Calculated properties

At the PBEsol level, rhombohedral KTe₂Se₆ (No. 166) shows an E_form of -0.03 eV atom⁻¹.
At the AM05 level, rhombohedral ordered Sn₀.₅Ge₀.₅C₆ (No. 160) shows an E_form of 0.86 eV atom⁻¹.
At the rev-vdW-DF2 level, orthorhombic ordered W₀.₂₅Mo₀.₇₅Te₂ (No. 25) shows an E_form of -0.21 eV atom⁻¹.
According to PET-OMat-S (machine-learned potential), orthorhombic NiCu₃ (No. 65) has an E_form of 0.04 eV atom⁻¹.
At the PBEsol level, rhombohedral TlGaTe₂ (thallium gallium telluride) (No. 166) shows an E_form of -0.24 eV atom⁻¹.
At the PBEsol level, tetragonal HfTiSn₂O₈ (No. 121) shows an E_form of -2.47 eV atom⁻¹.
At the PBEsol level, Ga2BAsSb2 (Imm2) shows an E_form of 0.11 eV atom⁻¹.
At the PET-OMAD-S (machine-learned potential) level, tetragonal Cu₆TaNbS₈ (No. 111) shows an E_form of -0.63 eV atom⁻¹.